Calculated properties

Compound & Space group & Case & Method & Result \\
\hline
PdCaGe & P2$_{1}$/c & (010) surface, thickness t = 8.6 Å & r²SCAN & mean distance to the closest neighbouring atom 2.618 Å; slab thickness between the outermost nuclei 7.166 Å; minimum interatomic distance 2.428 Å \\
NiNb2S6 & C2/m & sheet, 2 layers & r²SCAN+rVV10 & mean distance to the closest neighbouring atom 2.318 Å; thickness between the outermost atoms 9.435 Å; mean interlayer distance 5.918 Å \\
PdCa$_{3}$Ba & P6$_{3}$/mmc & (10-10) surface, thickness t = 14.1 Å & r²SCAN & mean distance to the closest neighbouring atom 3.115 Å; slab thickness between the outermost nuclei 12.42 Å; minimum interatomic distance 2.837 Å \\
Ca$_{3}$Sr$_{2}$Ba$_{4}$ & C2/m & (010) surface, thickness t = 7.0 Å & r²SCAN & mean distance to the closest neighbouring atom 4.112 Å; slab thickness between the outermost nuclei 5.774 Å; minimum interatomic distance 4.036 Å \\
Au3Sb2 & Ibam & (010) surface, 17.0 Å film & r²SCAN & mean distance to the closest neighbouring atom 2.748 Å; slab thickness between the outermost nuclei 14.35 Å; minimum interatomic distance 2.693 Å \\
YTe$_{2}$ & P4/nmm & (100) surface, thickness t = 15.3 Å & r²SCAN & mean distance to the closest neighbouring atom 3.100 Å; slab thickness between the outermost nuclei 14.28 Å; minimum interatomic distance 3.011 Å \\
Ti5Ga3 & I4/mcm & (101) surface, 6.6 Å film & r²SCAN & mean distance to the closest neighbouring atom 2.622 Å; slab thickness between the outermost nuclei 5.442 Å; minimum interatomic distance 2.471 Å \\
Ga2Al2PSb3 & Cm & (010) surface, 4.2 Å film & HSE & mean distance to the closest neighbouring atom 2.460 Å; slab thickness between the outermost nuclei 2.983 Å; minimum interatomic distance 2.292 Å \\
Co$_{4}$Rh & I4/mmm & (110) surface, thickness t = 3.6 Å & GGA-PBEsol & mean distance to the closest neighbouring atom 2.337 Å; slab thickness between the outermost nuclei 1.849 Å; minimum interatomic distance 2.299 Å \\
ZnCoMn$_{2}$ & P4mm & (110) surface, thickness t = 4.0 Å & GGA-PBEsol & mean distance to the closest neighbouring atom 2.400 Å; slab thickness between the outermost nuclei 3.088 Å; minimum interatomic distance 2.298 Å \\
Sn$_{2}$InPd$_{2}$Au & - & film with its surfaces parallel to the (10-10) planes, ≈12-Å-thick layer with the outermost Sn substituted by Cu, indices in the ordered crystal's lattice basis & GGA-PBEsol & mean distance to the closest neighbouring atom 2.670 Å; thickness between the outermost atoms 9.480 Å; distance from a substituted site to the nearest host atom in the film 2.591 Å \\
Rh$_{5}$HfY$_{4}$ & P4/mmm & (110) surface, thickness t = 9.4 Å & r²SCAN & mean distance to the closest neighbouring atom 2.791 Å; slab thickness between the outermost nuclei 7.464 Å; minimum interatomic distance 2.615 Å \\
SnPd$_{6}$Mg$_{5}$ & P2/m & (001) surface, thickness t = 6.6 Å & r²SCAN & mean distance to the closest neighbouring atom 2.686 Å; slab thickness between the outermost nuclei 4.701 Å; minimum interatomic distance 2.607 Å \\
ReAcMgO$_{6}$ & P312 & (11-20) surface, thickness t = 5.2 Å & r²SCAN & mean distance to the closest neighbouring atom 1.913 Å; slab thickness between the outermost nuclei 6.155 Å; minimum interatomic distance 1.709 Å \\
CsRbLa2O4 & P-6m2 & (11-20) surface, 9.3 Å film & HSE & mean distance to the closest neighbouring atom 2.452 Å; slab thickness between the outermost nuclei 9.270 Å; minimum interatomic distance 2.253 Å \\
V2WB6 & P6/mmm & (10-10) surface, 13.6 Å film & r²SCAN & mean distance to the closest neighbouring atom 1.908 Å; slab thickness between the outermost nuclei 12.17 Å; minimum interatomic distance 1.704 Å \\